DFT results

Zr3Cr4Ge4 (I4/mmm) | DFT-r2SCAN | magnetic moment: 0.0 μB/atom
Ag2Mn3O8 (#160) | r2SCAN+U | theoretical band gap: 0.0 eV
Sc2Mn3Si (#194) | DFT-r2SCAN | formation energy: -0.4 eV/atom
LiMnF4 (P2/c) | DFT-r2SCAN | formation energy: -3.0 eV/atom
KLi(ClO4)2 (#147), compare: mixture | LDA against the same mixture | energy in LDA above the mixture of its competing phases: -91 meV per atom
Cs2Te (#194) | r2SCAN+rVV10 | volume: 47 Å³/atom
VWN2 (#160) | DFT-r2SCAN | volume: 10 Å³/atom
β-MgCl2 (#164) | DFT-HSE06 | theoretical least direct gap: 6.95 eV [experiment: MgCl2 (R-3m): band gap = 9.2 eV]